First-principles data

β-Ga2O3 (space group C2/m) doped with 3.2×10²¹ cm⁻³ As (8.33% substitution on the Ga sublattice), periodic neutral impurity centers of C1h symmetry, 6 O in the first coordination shell, pristine r2SCAN lattice vectors, non-SOC calculation; r2SCAN (remark: not checked against measurements); theoretical band gap Eg of the undoped host 2.965 eV; theoretical E_LUMO − E_HOMO of the doped cell over the sampled k-points 1.777 eV
F-43m AlSb host with tin incorporated at 3.12% of the aluminum lattice positions (5.4×10²⁰ cm⁻³), neutral dopants in a periodic supercell, lattice constants fixed at the undoped r2SCAN+rVV10 values, without SOC; HSE06 on r2SCAN geometries (remark: not checked against measurements); theoretical band gap Eg of the undoped host 1.739 eV
F-43m ZnTe host with bromine incorporated at 3.12% of the tellurium lattice positions (5.6×10²⁰ cm⁻³), neutral dopants in a periodic supercell, lattice constants fixed at the undoped r2SCAN+rVV10 values, without SOC; r2SCAN (remark: not checked against measurements); theoretical band gap Eg of the undoped host 1.862 eV